Computed values

Ru(0001) with a quarter monolayer of atomic oxygen adsorbed at hcp hollows in a (2×2) arrangement, C atom (bonded to O and 3 C) of intact adsorbed tBuOH, coverage 0.99 per nm²; r2SCAN+rVV10; bond length C-O: 1.48 Å; shortest bond length C-C: 1.51 Å; longest bond length C-C: 1.52 Å; height above the adsorbate-free surface's top heavy atom: 2.3 Å
OH-terminated m-HfO$_2$($\bar{1}$11) (terminal OH: 2.3 nm⁻², bridging OH: 2.3 nm⁻²), C atom (bonded to O and Ru; one of 3 alike) of intact adsorbed tricarbonyl(2,3-dimethylbutadiene)ruthenium, coverage 0.76 per nm²; r2SCAN+rVV10; bond length C-O: 1.16 Å; bond length C-Ru: 1.89 Å; height above the adsorbate-free surface's top heavy atom: 1.6 Å
adsorbate-free (111) surface of CoSi$_2$ with Si/Co/Si as its top three atomic layers, C atom (bonded to O, and to Co of the surface) of intact adsorbed CO, coverage 0.91 per nm²; r2SCAN+rVV10; bond length C-O: 1.15 Å; bond length C-Co (to the surface): 1.74 Å; height above the adsorbate-free surface's top heavy atom: 1.4 Å
alpha-quartz SiO$_2$ [P3$_2$21], $\mathrm{K_{i}}$-$\mathrm{C_{O}}$, charge +2, C1 symmetry; HSE06 at r2SCAN's lattice; bond length C-O (at the defect): 1.496 Å
Mo(110)-(2×1) with 0.5 ML of O in threefold hollow sites, C atom (bonded to O and Ru, and to 2 Mo of the surface) of intact adsorbed RuCpEt(CO)2, coverage 0.89 per nm²; r2SCAN+rVV10; bond length C-O: 1.24 Å; bond length C-Ru: 1.91 Å; shortest bond length C-Mo (to the surface): 2.26 Å; longest bond length C-Mo (to the surface): 2.43 Å; height above the adsorbate-free surface's top heavy atom: 0.9 Å
clean RuAl(110), C atom (in C5CrO5; bonded to O and Cr; one of 2 alike) of reacted Cr(CO)6 (split into C5CrO5 (on Al and Ru) and CO (on Al and Ru)), coverage 1.00 per nm²; r2SCAN+rVV10 (remark: other products may be lower); bond length C-O: 1.14 Å; bond length C-Cr: 1.91 Å; height above the adsorbate-free surface's top heavy atom: 3.2 Å
monoclinic Ga$_2$O$_3$, $\mathrm{Ca_{Ga}}$-$\mathrm{C_{O}}$, charge 0, at a 6-fold site of Ga and a 3-fold site of O, C1 symmetry; HSE06 at r2SCAN's lattice; bond length C-O (at the defect): 1.413 Å
bare, unpassivated NiSi(010) (space group No. 62, Pnma setting, b shortest), C atom (bonded to O and Mo; one of 4 alike) of intact adsorbed Mo(CO)6, coverage 0.89 per nm²; r2SCAN+rVV10 (remark: the thin slab distorts; the surface is metastable, as it has a lower form; at best metastable, as a reacted form is lower; a bond of the surface opens); bond length C-O: 1.14 Å; bond length C-Mo: 2.05 Å; height above the adsorbate-free surface's top heavy atom: 2.9 Å
NH$_2$-terminated AlN(0001) with NH$_3$ replacing NH$_2$ on one in four of the top Al atoms, C atom (in C5HF6O2, which has no bond to the surface; bonded to O and 2 C; one of 2 alike) of reacted hexafluoroacetylacetone (enol) (split into C5HF6O2 (with no bond to the surface) and H (on N)), coverage 1.00 per nm²; r2SCAN+rVV10 (remark: the slab has an unscreened polarization field; other products may be lower); bond length C-O: 1.23 Å; shortest bond length C-C: 1.41 Å; longest bond length C-C: 1.56 Å; height above the adsorbate-free surface's top heavy atom: 3.0 Å
bare Co(0001) surface, C atom (in C5MoO5; bonded to O and Mo, and to Co of the surface) of reacted Mo(CO)6 (split into C5MoO5 (on Co) and CO (on Co)), coverage 1.19 per nm²; r2SCAN+rVV10 (remark: other products may be lower); bond length C-O: 1.20 Å; bond length C-Mo: 1.95 Å; bond length C-Co (to the surface): 2.30 Å; height above the adsorbate-free surface's top heavy atom: 2.0 Å
alpha-Al$_2$O$_3$, point defect $\mathrm{C_{i}}$, charge 0, C1 symmetry; HSE06 at r2SCAN's lattice; bond length C-O (at the defect): 1.296 Å
amorphous Si3N4 with 4.3 NH2 and 4.3 NH per nm², C atom (in C6O6W; bonded to O and W, and to N of the surface) of reacted W(CO)6 (inserted into a surface Si-N bond), coverage 0.86 per nm²; r2SCAN+rVV10 (remark: one small patch, and a learned potential made the glass; the surface is metastable, as it has a lower form; other products may be lower); bond length C-O: 1.32 Å; bond length C-W: 2.19 Å; bond length C-N (to the surface): 1.33 Å; height above the adsorbate-free surface's top heavy atom: 0.2 Å
pristine p(2×2)-reconstructed Si(100) with buckled dimers, C atom (bonded to O and Mo, and to Si of the surface) of intact adsorbed Mo(CO)6, coverage 0.85 per nm²; r2SCAN+rVV10 (remark: at best metastable, as a reacted form is lower); bond length C-O: 1.31 Å; bond length C-Mo: 2.16 Å; bond length C-Si (to the surface): 1.96 Å; height above the adsorbate-free surface's top heavy atom: 1.3 Å
bare Cu(111) surface, C atom (in CO; bonded to O, and to 3 Cu of the surface) of reacted tricarbonyl(1,3-cyclohexadiene)ruthenium (split into C8H8O2Ru (on Cu) and CO (on Cu)), coverage 1.14 per nm²; r2SCAN+rVV10 (remark: other products may be lower); bond length C-O: 1.17 Å; shortest bond length C-Cu (to the surface): 2.01 Å; longest bond length C-Cu (to the surface): 2.03 Å; height above the adsorbate-free surface's top heavy atom: 1.5 Å